Computed values

Within HISS, a sheet of Mo3S2Se3Te (space group Cm) (1 layer) is found to have an electron effective mass m* of 0.43 m0. Within r2SCAN, AgYCa2Se4 (space group No. 10) is found to have an electron effective mass m* of 0.46 m0. Within rVV10, a freestanding sheet of GaInSe3 (space group No. 11) (4L) is found to have an electron effective mass m* of 0.25 m0. AlZrTaO6 (space group P42nm) was studied in r2SCAN+D3(BJ)-ATM, where its electron effective mass m* equals 1.21 m0. Within WC, Lu2SbPO8 (space group No. 111) is found to have an electron effective mass m* of 0.60 m0. Within rVV10, Pt2TiHfSe8 (space group No. 5) (remark: doubtful: the gap is so narrow that the bands may be inverted) is found to have an electron effective mass m* of 0.40 m0. Within v2-sregTM, SnTiZr2O8 (space group No. 21) is found to have an electron effective mass m* of 3.27 m0. Within GLLB-SC, Cd4As5P3 (space group No. 1) (remark: doubtful) is found to have an electron effective mass m* of 0.24 m0. Within r2SCAN, AuSr2N (space group No. 166) (remark: doubtful) is found to have an electron effective mass m* of 0.24 m0. AgCuBaO2 (space group No. 15) was studied in r2SCAN, where its electron effective mass m* equals 1.28 m0. Co4Nb4SiGe3 (space group No. 215) was studied in HSEsol, where its electron effective mass m* equals 1.23 m0. As2OS2 (space group No. 1) was studied in OFR2, where its electron effective mass m* equals 0.41 m0.